First-principles data

Calculations on H_i near the interface of Al$_{0.5}$Ga$_{0.5}$N grown pseudomorphically on GaN(0001) (2.6 Å into the Al0.5Ga0.5N from interface 2, the N face, (000-1), of GaN against Al0.5Ga0.5N, bonded to 1 Ga + 1 N at charge +1, bonded to 1 Al + 2 Ga at charge -1) with r²SCAN (remark: one site in one model; a metastable level in HSE06; the same calculation in HSE06 missed its lab check) yield a thermodynamic charge transition level ε(0/-1) referenced to the GaN valence band maximum of 1.27 eV.
Calculations on missing O atom near the interface of a SiO$_{2}$ film on GaN(1-100) (0.7 Å into the amorphous SiO2 from interface 1, at a site bonded to 1 Ga + 1 Si) with TASK (remark: one site in one model; one charge is only metastable; the same calculation in HSE06 missed its lab check) yield a thermodynamic charge transition level ε(+2/+1) referenced to the GaN valence band maximum of -0.08 eV.
Calculations on missing O atom near the interface of an Al$_{2}$SiO$_{5}$ film on GaN(0001) (4.0 Å into the amorphous Al2SiO5 from interface 1, the Ga face, (0001), of GaN against Al2SiO5, at a site bonded to 2 Al + 1 Si) with HISS (remark: one site in one model; a nearby site is lower; a lower state of another sort isn't counted; includes a wider rearrangement of the stack; a lower structure may be missing; the same calculation in HSE06 missed its lab check) yield a thermodynamic charge transition level ε(+2/0) referenced to the GaN valence band maximum of 3.26 eV.
With r²SCAN, we obtain for an O vacancy with 2 H atoms added near the interface between Al$_{2}$O$_{3}$ and GaN(0001) (0.8 Å into the amorphous Al2O3 from interface 1, the Ga face, (0001), of GaN against Al2O3) (remark: one site in one model; a metastable level in HSE06; the passivant doesn't stay bonded at the defect; a nearby site is lower; a lower state of another sort isn't counted; the same calculation in HSE06 missed its lab check) a thermodynamic charge transition level ε(+4/+3) referenced to the GaN valence band maximum of 0.81 eV.
Calculations on a near-interface N dangling bond back-bonded to three Ga atoms in Si$_{3}$N$_{4}$/GaN(1-100) (1.1 Å into the GaN from interface 2) with TASK (remark: one site in one model; the same calculation in HSE06 failed its lab check on Si and SiC) yield a thermodynamic charge transition level ε(0/-1) referenced to the GaN valence band maximum of 1.04 eV.
Calculations on C substituting for N near the pseudomorphic Al$_{0.25}$Ga$_{0.75}$N/GaN(0001) interface (4.2 Å into the GaN from interface 1, the Ga face, (0001), of GaN against Al0.25Ga0.75N) with TASK (remark: one site in one model; one charge is only metastable; the same calculation in HSE06 missed its lab check) yield a thermodynamic charge transition level ε(+1/0) referenced to the GaN valence band maximum of -0.11 eV.
Calculations on missing N atom near the interface of a HfO$_{2}$ film on GaN(0001) (4.1 Å into the GaN from interface 1, the Ga face, (0001), of GaN against HfO2, at a site bonded to 4 Ga) with HSE06 (remark: one site in one model; a metastable level; this method missed its lab check) yield a thermodynamic charge transition level ε(0/-1) referenced to the GaN valence band maximum of 3.03 eV, a (0/-1) charge transition level below the CBM of GaN of 0.18 eV, a (0/-1) charge transition level above the a-HfO$_{2}$ VBM of 4.12 eV and a thermodynamic transition level (0/-1), energy below the conduction band minimum of amorphous HfO$_{2}$ of 1.43 eV.